{"formula": "MgHg2Te3", "sg": "I-4m2", "xc": "PBE", "lowest q = 0 optical phonon frequency ν_opt (minus sign if imaginary) [1/cm]": 21.57}
{"formula": "LiNbO3-type OsLiO3", "xc": "r2SCAN", "electronic DOS in a window of about ±0.2 eV centered on the Fermi energy [states/eV per atom]": 0.528}